DFT results

compound, space group, case, theory, remark, IP [eV], experiment
edgarbaileyite (Hg6O7Si2), -, "two-dimensional crystal, layer count 2", PBE+D3(BJ), -, 5.80, -
PdPtS2, Pmm2, "(110) surface, 9.0 Å film", PBE, -, 5.32, -
Cd3HgTe5Zn (010) surface, Cm, 4.5 Å thick, HSE06@PBE, -, 5.69, -
AlGaInP3 (11-20) surface, P3m1, 4.0 Å thick, HSE06@PBE, -, 6.14, -
MgSn2O3, P21/m, "(010) surface, 8.0 Å film", PBE0@PBE, -, 5.16, -
F4MgSr (010) surface, Cmc21, 22.1 Å thick, PBE, -, 7.93, -
monoclinic ClKO3 (010) surface, -, 8.4 Å thick, PBEsol, -, 6.64, -
CuPt-ordered Ga0.5Al0.5As (11-20) surface, -, 12.0 Å thick, PBE, -, 5.05, -
ordered Cs0.5Rb0.5I (11-20) surface, R-3m, 13.5 Å thick, PBE, -, 5.15, -
GaS, R-3m, "two-dimensional crystal, layer count 3", HSE06@PBE, -, 6.24, GaS (P63/mmc): ionisation energy 6.5 eV
PtS2Se2Sn, Pm, "two-dimensional crystal, layer count 2", PBE+D3(BJ), doubtful, 5.25, -
AsSSe2Tl3 (010) surface, Cm, 4.8 Å thick, HSE06@PBE, -, 5.03, -
β-N4Si3 (0001) surface, -, 5.8 Å thick, PW91, -, 6.23, -
NaCl-type BaTe (110) surface, -, 4.9 Å thick, PBEsol, -, 4.44, "BaTe (cubic, Fm-3m): ionisation energy 4.8 eV (298 K, photoelectric threshold)"
rhombohedral Al4C3 (11-20) surface, -, 8.3 Å thick, PBE+D3(BJ), -, 4.73, -
MoS3TeW, -, two-dimensional crystal, HSE06, doubtful, 6.31, -